When the Ni_Fe defect in TaFePt₂ [No. 123] (1 in every 8 substituted) is calculated with PET-OMat-S (machine-learned potential), the substitution energy E_sub is -0.11 eV.

We ran r²SCAN+SOC on the Sn_Si defect in LaPdSi [No. 194] (1 in every 8 substituted) and found that its substitution energy E_sub is 0.24 eV.